| compound | symmetry | system | experimental value | theory | remark | result |
|---|---|---|---|---|---|---|
| θ-aluminum(III) oxide(110) | - | 5.7 Å thick film | Al2O3 (phase not stated): mean surface energy 0.905 J/m² (face) | DFT-LDA | doubtful: it includes the strain energy of another functional's geometry | surface energy σ 1.81 J/m² |
| umangite (Cu₃Se₂) | - | (100) surface, 6.2 Å thick film | - | DFT (PBE) | - | DOS within ~0.2 eV of EF 0.731 states/eV per atom |
| TiTaTe4 | P-3m1 | neutral Te vacancy (next to 3 Ta), 24-atom cell | - | vdW-DF-C09 | - | DOS within ~0.4 eV of EF 0.581 states/eV per atom |
| Ca₂Cd₂SbAsI₂ | Fmm2 | - | - | MS2 | - | mean atomic volume 40.7 Å3/atom |
| CuBi2 | I4/mcm | (101) surface, 6.6 Å film | - | DFT (PBEsol) | doubtful | DOS within ~0.2 eV of EF 0.343 states/eV per atom |
| ordered Sn₀.₅Ge₀.₅O₂ | Pmmm | - | - | rigid-ion Morse (force field) | - | G_VRH 130.2 GPa; Young's modulus E in the Hill approximation 331.7 GPa; polycrystalline Poisson's ratio ν (Hill average) 0.274; isotropic aggregate VP 7.950 km s⁻¹; aggregate shear-wave velocity VS 4.438 km s⁻¹; Debye temperature derived from elastic moduli 667.8 K |
| RuCoNi | P2₁/m | - | - | r2SCAN+rVV10 | - | DOS within ~0.2 eV of EF 1.038 states/eV per atom; spin polarization near EF -12.12 %; largest local magnetic moment (spin contribution) 1.796 μB |
| WC-type molybdenum mononitride(112̄0) | - | 8.5 Å thick film | MoN (phase not stated): work function 5.33 eV (capacitor top electrode material) | DFT (PBEsol) | - | electron work function 4.40 eV |
| PdTiMoS₆ | Cm | point defect Se_{S} (site 1 of 6), 1 out of 30 | - | PET-OMAD-S (machine-learned potential) | doubtful: it includes the strain energy of another functional's geometry | substitution energy 0.20 eV |
| ordered TiSi₀.₅Ge₁.₅(100) | C2 | 4.3 Å thick film | - | DFT (r2SCAN) | - | electron work function 4.50 eV |
| CdZnS2 | P3m1 | (11-20) surface, 5.9 Å film | - | RPBE | - | EA 3.60 eV |
| MgAl2O4 | Imma | Zn substituting for Al (6-fold site), 1 in 8 | - | HSE03 | - | computed widest DOS gap near the Fermi level EF 4.896 eV; computed energy gap between occupied and unoccupied states 0.043 eV; cell spin magnetic moment 0.995 μB; largest local magnetic moment (spin contribution) 0.176 μB |